Simulation summary

1. orthorhombic IrGaGe₂ [Cmcm, orthorhombic], (110)-oriented surface, t_film = 3.6 Å: DFT-PBEsol workfunction 4.47 eV
2. B2 ScZn [Pm3̄m, cubic], (110)-oriented surface, t_film = 7.0 Å: DFT-PBEsol workfunction 4.00 eV
3. tetragonal MgSc₂Mn [P4/mmm, tetragonal], (110)-oriented surface, t_film = 8.9 Å: DFT (LDA) workfunction 3.66 eV
4. MgZn2-type BaMg₂, (101̄0)-oriented surface, t_film = 11.3 Å: DFT-r2SCAN workfunction 2.32 eV
5. monoclinic Cr₂Rh₅ [C2/c, monoclinic], (001)-oriented surface, t_film = 16.9 Å: r2SCAN+rVV10 (remark: doubtful) workfunction 4.42 eV
6. tetragonal CaGa₄ [I4/mmm, tetragonal], (100)-oriented surface, t_film = 6.5 Å: BEEF-vdW workfunction 4.26 eV
7. Ru2Co2NiSi10, (110) film, about 9 Å thick (on the ordered crystal's own axes), with V for the outermost Co: HSE12 (remark: doubtful: this k-mesh is coarse for a metal) workfunction 4.09 eV
8. ZrTiN [C2/m], (001) surface, 14.8 Å film: r2SCAN+SOC workfunction 3.75 eV
9. Hf2FePtSb2 [I-42d], (110) surface, 6.6 Å film: DFT-PBEsol workfunction 4.19 eV
10. hexagonal Y₂RhGa₃ [P6₃/mmc, hexagonal], (101̄0)-oriented surface, t_film = 4.7 Å: r2SCAN+rVV10 workfunction 3.05 eV
11. tetragonal CoTi₂Si₂ [P4/mbm, tetragonal], (100)-oriented surface, t_film = 5.9 Å: HSEsol workfunction 4.18 eV
12. orthorhombic CaAuIn₂ [Cmcm, orthorhombic], (001)-oriented surface, t_film = 11.3 Å: vdW-DF-cx workfunction 3.84 eV